- Cs<sub>2</sub>HfClBr<sub>5</sub> in #107: DFT-PBEsol V/N 34.3 A^3/atom